- 30 nm of Ge with 3×10²⁰ cm⁻³ P on 1×10¹⁷ cm⁻³ Al, after 15 s at 800 °C: r2SCAN solubilities by mass action, with pair-diffusion equations active dopant at the surface 7.36 10¹⁹ cm⁻³
- 31 nm of Ge with 3.2×10²⁰ cm⁻³ Ga on 1×10¹⁷ cm⁻³ P, after 2.8 s at 800 °C: r2SCAN solubilities by mass action, with pair-diffusion equations active dopant at the surface 31.9 10¹⁹ cm⁻³
- 60 nm Ge with [Ga] = 2×10¹⁹ cm⁻³ on a background of [As] = 1×10¹⁶ cm⁻³ (anneal: 750 °C, 0.15 s): VASP (LDA) active dopant at the surface 2.00 10¹⁹ cm⁻³
- 20 nm of Si with 1×10²¹ cm⁻³ As on 1×10¹⁸ cm⁻³ In, after 8 s at 950 °C with 3 times the interstitials: r2SCAN solubility by mass action in a pair-diffusion simulation active dopant at the surface 7.79 10¹⁹ cm⁻³
- 20 nm P-doped Si (4×10²⁰ cm⁻³) on In-doped Si (1×10¹⁸ cm⁻³) after annealing at 1200 °C for 0.008 s: r2SCAN solubility by mass action in a pair-diffusion simulation active dopant at the surface 27.6 10¹⁹ cm⁻³
- junction in Si obtained by diffusing P from a 55 nm surface layer at 1×10²¹ cm⁻³ into a substrate with 5×10¹⁸ cm⁻³ B for 0.001 s at 1250 °C with 1.5 times as many interstitials: r2SCAN solubility by mass action in a pair-diffusion simulation active dopant at the surface 33.8 10¹⁹ cm⁻³
- Ge:As (30 nm, 5×10¹⁹ cm⁻³) on Ge:In (1×10¹⁷ cm⁻³) after 700 °C/0.004 s annealing: VASP (LDA) active dopant at the surface 3.37 10¹⁹ cm⁻³
- 100 nm thick Ge layer doped with 4×10²⁰ cm⁻³ Ga on a substrate with 1×10¹⁶ cm⁻³ Sb after annealing for 6 s at 780 °C: r2SCAN solubilities by mass action, with pair-diffusion equations active dopant at the surface 39.8 10¹⁹ cm⁻³
- 20 nm Sb-doped Si (4×10²⁰ cm⁻³) on Ga-doped Si (1×10¹⁸ cm⁻³) after annealing at 1200 °C for 0.16 s: r2SCAN solubility by mass action in a pair-diffusion simulation active dopant at the surface 3.71 10¹⁹ cm⁻³